Calculated properties

crystal & space group & case & functional & remark & result & lab value \\
\hline
rock-salt MgS & Fm-3m & (001) surface, 15.5 Å film & PBE & doubtful: it includes the strain energy of another functional's geometry & γ$_{surf}$ 0.38 J/m² & - \\
(110) AuCo$_{2}$Mn surface & Pmm2, orthorhombic & 8.6 Å thick film & PBE & - & N(E) within ~0.2 eV of E$_{F}$ 0.845 states/eV per atom; electron spin polarization in an energy window around E$_{F}$ -65.11 %; maximum site-projected spin moment 3.794 μB & - \\
3C-SiC & F-43m & - & AM05 & doubtful: it includes the strain energy of another functional's geometry & ΔH$_{f}$ -0.23 eV atom⁻¹ & formation enthalpy = -65.3 kJ/mol (cubic, beta, 298.15 K) \\
CoPtPdNi & P4mm & - & PBEsol & - & N(E) within ~0.2 eV of E$_{F}$ 1.123 states/eV per atom; mean Fermi speed 3.381 10⁵ m/s; electron spin polarization in an energy window around E$_{F}$ -59.84 %; maximum site-projected spin moment 1.903 μB & - \\
AuLuGe & P6$_{3}$mc, hexagonal & - & r²SCAN & doubtful & N(E) within ~0.2 eV of E$_{F}$ 0.113 states/eV per atom & - \\
(11-20) AgCo surface & P-6m2, hexagonal & 6.7 Å thick film & PBEsol & - & average nearest-neighbor distance 2.438 angstrom; vertical distance between the film's topmost and bottommost nuclei 5.682 angstrom; smallest interatomic separation 2.196 angstrom & - \\
HfSnO4 & P2/c & (001) surface, 5.3 Å film & HSE06@PBE & - & VBM depth below vacuum 7.26 eV & - \\
Ga$_{4}$In$_{2}$Au$_{3}$ & P-3m1, trigonal & - & MACE-MPA-0 (machine-learned potential) & - & bulk modulus B$_{0}$ 61 GPa & - \\
LaBC & I4mm, tetragonal & - & r2SCAN+SOC & - & N(E) within ~0.2 eV of E$_{F}$ 0.410 states/eV per atom; mean Fermi speed 2.346 10⁵ m/s & - \\
SnSi$_{2}$Ge$_{3}$ & Cm, monoclinic & neutral tin self-interstitial ($\mathrm{Sn_{i}}$), 36-site supercell & PBE & - & max. displacement of host atoms 2.541 angstrom & - \\
vacancy-ordered double perovskite Cs2TeCl6 & Fm-3m & (111) surface, 18.7 Å film & r²SCAN & - & VBM depth below vacuum 6.31 eV & - \\
In$_{2}$TeSe & Cm, monoclinic & free-standing 2D crystal, 1-layer-thick film & LDA & doubtful & hole effective mass m$_{h}$* harmonically averaged over directions 4.593 m_e & - \\